Simulation summary

the study of adsorption in the RPA (on RPBE's orbitals and structures) run on (001) TiGa2 surface [#141], sites: 2 finished: RPA energy of atop CO relative to its most stable non-atop site = -0.32 eV
HSE06 run on BaTi6O13 [P-1] finished: magnetization M = 0.00 μB/atom
r2SCAN run on Ni3Al7 [#229] finished: heat of formation = -0.46 eV per atom
r2SCAN+rVV10 run on (111) Cu2ZnSnTe2Se2 surface [#5] finished: surface formation energy = 0.51 J m⁻²
r2SCAN run on (10-14) Sc2In2S surface [#166] (remark: on (10−14), with the saddle 0.03 eV below the gas) finished: dissociative adsorption barrier of gas-phase NH3 (r2SCAN) = 0.00 eV
the study of a defect (r2SCAN+rVV10, against HSE06's band edges) run on beta-SnS, C(i) finished: defect formation energy at mid-gap under the most favorable growth conditions = 3.32 eV, interstitial formation energy at mid-gap (elemental reference) = 3.32 eV
r2SCAN run on (01-12) CaTiO3 surface [#148] (remark: on (01−12), next to O and Ti) finished: energy barrier for H2 dissociation from the molecularly adsorbed state (r²SCAN) = 0.76 eV, dissociative adsorption barrier of gas-phase H2 (r2SCAN) = 0.629 eV, E_ads(dissociated H2, adjacent fragments, r2SCAN) = 0.14 eV, r2SCAN transition-state energy for H2 dissociation = 0.63 eV
r2SCAN+rVV10 run on (NH4)2Mg3(SO4)3(OH)2·2H2O [#36] finished: crystal density = 2.37 g/cm³, formation energy with respect to competing phases = -4 meV/atom, cohesive energy per atom = 4.19 eV per atom
r2SCAN+rVV10 run on 6H-BaTcO3 finished: modulus of rigidity (G) = 78 GPa, modulus of elasticity in tension = 199 GPa
r2SCAN run on Fe3CoAl4 [#123] finished: atomic volume = 12.2 Å^3/atom
r2SCAN0 run on Ca16Zr15MoO48 [#2] finished: computed band gap = 3.13 eV
r2SCAN run on (10-1) Zr2CuSi2 surface [#12] finished: work function = 3.81 eV